formula & symmetry & system & theory & result & observed \\
\hline
Zn$_2$PdO$_4$(112) slab & P4$_1$22, No. 91 & - & r²SCAN & specific surface energy 1.6 J m⁻² & - \\
MgBe$_2$F$_6$ & C2/c, No. 15 & - & HSE & calculated electronic band gap 9.8 eV & - \\
YHf$_2$Au$_7$ & Pmmn, No. 59 & - & r²SCAN & bulk modulus B 126 GPa & - \\
Hf3Ti3C5O & Cm & - & r²SCAN & enthalpy of formation -1.3 eV per atom & - \\
NaPO$_3$ & C2/c, No. 15 & - & r²SCAN & theoretical density 2.58 g/cc; decomposition energy ΔE$_d$ (compound minus competing phases) 32 meV per atom; atomisation energy per atom 4.97 eV per atom & NaPO3 (amorphous): density 2.5 g/cm³ (melt-derived metaphosphate glass) \\
AgS & Pbca, No. 61 & - & r2SCAN+rVV10 & bulk modulus B 65 GPa & - \\
W$_2$Co(100) slab & P4$_2$/mnm, No. 136 & - & r²SCAN & specific surface energy 3.5 J m⁻² & - \\
AlSi$_2$S & P$\bar{3}$m1, No. 164 & - & r²SCAN & cell volume per atom 22 A^3/atom & - \\
Rb16B8O21 & P1 & - & HSE & total magnetic moment per atom 0.0 μ_B/atom & - \\
LiZnAsO4 & R3 & neutral O vacancy & r²SCAN & vacancy-induced Δμ$_{tot}$ 0.00 μB & - \\
CsPtGa$_4$Ge$_2$ & P4/mmm, No. 123 & - & r2SCAN+rVV10 & enthalpy of formation -0.3 eV per atom & - \\
Na$_3$SeF(110) slab & Pm$\bar{3}$m, No. 221 & - & r²SCAN & E$_{vac}$ − E$_{VBM}$ 3.2 eV & - \\
LaPd5 & P6/mmm & (21-31) surface & r²SCAN & specific surface energy 1.5 J m⁻² & - \\
NiSi$_3$P$_4$ & I$\bar{4}$2m, No. 121 & - & r²SCAN & enthalpy of formation -0.3 eV per atom & - \\
Li$_2$PbZnS$_4$(100) slab & I$\bar{4}$, No. 82 & - & band alignment in G0W0 (on r2SCAN's bands) & G₀W₀ ionization energy (IE) of the lowest-energy facet 6.85 eV; EA (G0W0) 4.30 eV & - \\
K2Pd6Si & Fm-3m & (100) surface & r²SCAN & work function Φ 2.3 eV & - \\